Simulation summary

Within LAK on r²SCAN geometries, an O atom (bonded to 1 Ga and 2 Zn at 1.81 to 1.90 Å) (the higher in coupling of 2 such) in amorphous Ga-Zn-O with Ga:Zn = 1:2 (defect-free, quenched sample 7) (remark: such values missed their lab check; a learned potential made the glass) is found to have a ¹⁷O NMR quadrupolar coupling parameter C_Q of 4.88 MHz. Within r²SCAN, diffusion of interstitial tantalum in hexagonal La2O3 (space group P-3m1) (path: the lowest for long-range travel within one plane, charge +2) (remark: a rival form or path lies close; the supercell may bias an open shell's anisotropy; a doubtful electronic state; it may have changed its form; not checked against measurements) is found to have a diffusion barrier at -2% equibiaxial strain in the (001) plane of 2.306 eV. A surface Hf atom (bonded to 4 O and 2 F, and to F of the adsorbate; 0.9 Å below the adsorbate-free surface's top heavy atom) beside intact adsorbed MoF6 on HfO2(001) (monoclinic, fluorinated, bridging F: 7.6 nm⁻²) (coverage 0.95 per nm²) was studied in r²SCAN on r²SCAN+rVV10 geometries (remark: one of several forms of this termination; the surface is metastable, as it has a lower form; partly dissociated, with a bond stretched by over 18%; at best metastable, as a reacted form is lower), where its ground-state partial charge on Hf from Bader analysis equals 2.70 e and its Hf Bader charge (core-hole state, incl. hole charge) equals 2.89 e. Within rev-vdW-DF2, SiHI adsorbed on Ru/Si-terminated CsCl-type RuSi(110) precovered with 14.4 Si per nm² (0.97 nm² cell) (remark: the surface itself rearranges) is found to have a net adsorbate charge (Bader partitioning of the electron density) of -0.09 e, an adsorbate-induced work function change of 0.18 eV and a wavenumber of the stiffest harmonic adsorbate mode of 2124 cm⁻¹.